Simulation summary

- GeSi₁₄Sn in P-42m: PBE0 calculated bandgap energy 1.54 eV
- zinc-blende CdSe in F-43m, +1.5% biaxial strain in the (111) plane: Stillinger-Weber (force field) (remark: without LO-TO splitting) highest phonon wavenumber at q = 0 (without LO–TO splitting) 255 cm-1; vs expt.: unstrained CdSe (zincblende, F-43m): zone-centre TO phonon = 169 cm⁻¹ (300 K)
- Hf₃O₈Zr in Pmm2: GGA-PBEsol calculated minimum vertical band gap 4.476 eV
- NaLiB2F8 in Amm2: GGA-PBEsol average electron effective mass 0.67 m_0
- CdPbS₂ in P3m1, under 3 GPa pressure: PBE0@PBE calculated bandgap energy 2.27 eV
- IrAg in P-6m2: GGA-PBE calculated bandgap energy 0.00 eV
- HgSe₂Zn in P3m1: r²SCAN cell volume per atom 26.0 Å³ per atom
- BiNaSe₂ in R3m: GGA-PBEsol calculated minimum vertical band gap 1.571 eV